Compound	Case	Method	Remark	Result
amorphous InGaZnO<sub>4</sub> network	reaction In-O + NH3 → In-NH2 + H-O of one molecule with one In-O bond, at one 2.13 Å bond picked as typical, with the attacked In bonded to 5 O, and the leaving O to 1 Ga, 2 Zn and 1 In at angles of 110°, 114° and 116° to the bond, before the molecule comes	r2SCAN+rVV10	a learned potential made the glass	q<sub>Bader</sub>(attacked In) 1.93 e; Bader charge on the leaving O atom -1.28 e
amorphous In<sub>2</sub>O<sub>3</sub> network	reaction In-O + NH3 → In-NH2 + H-O of one molecule with one In-O bond, at one 2.1 Å bond picked for a low transition state, with the attacked In bonded to 5 O, and the leaving O to 4 In at angles of 109°, 122° and 123° to the bond, at the transition state	r2SCAN+rVV10	a learned potential made the glass; other bonds change too; leaves out any barrier to the bond's final parting	q<sub>Bader</sub>(attacked In) 1.92 e; Bader charge on the leaving O atom -1.31 e; Bader charge on the N atom of the molecule -1.46 e; Bader charge q(H) of the transferred atom 0.57 e